First-principles data

cubic Sn2Ir (#225), Li dopant on a Sn site (Li_Sn), on 1 of 16 sublattice sites | r2SCAN | a: 6.344 Å | avg. dopant–NN distance (4 neighbors): 2.831 Å | change in cell volume per atom: -0.825 %
tetragonal Ga4Nb2Ti (#139) | r2SCAN | a: 6.487 Å | lattice constant c: 5.535 Å